DFT-r2SCAN gives SnSi3 [Pmn21] a lattice constant a of 4.036 Å, a lattice constant b of 8.097 Å, a lattice constant c of 5.713 Å, a density of 3.610 g/cm³, a mean distance to the nearest neighbour of 2.404 Å and a shortest distance between two atoms other than H of 2.346 Å.
r2SCAN+rVV10 predicts that AlB3N4 [No. 186] (remark: doubtful: it includes the strain energy of another functional's geometry) has an energy of formation of -1.27 eV per atom.
DFT-PBEsol gives PtPdSi [No. 38] a lattice constant a of 3.509 Å, a lattice constant b of 11.19 Å and a lattice constant c of 6.462 Å.
DFT-PBE predicts that a (11-20) slab of MgHgZn2O4 [No. 156] (6.7 Å thick layer) has an ionization potential of 5.72 eV.
DFT-PBEsol predicts that KTiSn2O6 [Amm2] has a density of states within about 0.4 eV of the Fermi level of 0.178 states/eV per atom.
DFT-PBE gives Mg6AlSn [No. 187] a density of 2.761 g/cm³, a mean distance to the nearest neighbour of 3.100 Å, a lattice constant a of 6.266 Å, a lattice constant c of 5.156 Å, a mean distance from Sn to its 12 nearest neighbours of 3.145 Å and a mean distance from Al to its 12 nearest neighbours of 3.131 Å.
revPBE+D3 predicts that a sheet of InAlS3 [Cm] (2 layers) has a computed band gap of 1.29 eV.
HSE06@PBE predicts that a slab cut parallel to the (010) plane of Hg2ZnTe3 (t_film ≈ 13 Å, surface ∥ parent {110}_cubic, outermost Te → Se) has a computed band gap of 1.13 eV.